With rigid-ion Morse (force field), we obtain for BaSnO3 [Imma] (+1.6% uniaxial strain along [001], other dimensions held) (remark: doubtful) a strain energy per atom of 3.034 meV per atom and a σ_uniaxial (tensile > 0) of 4.251 GPa.

With GGA-PBE, we obtain for CaAgAs [P63/mmc, #194] an E_form of -0.7 eV/atom.